Calculations on an O vacancy with added H near the interface of amorphous HfO2 on amorphous In2O3 (0.6 Å into the amorphous In2O3 from interface 1) with r²SCAN (remark: one site in one model; shallow levels aren't counted; the passivant doesn't stay bonded at the defect; includes a wider rearrangement of the stack) yield a thermodynamically stable charge state for all Fermi levels in the gap of amorphous In$_2$O$_3$ of 3 e.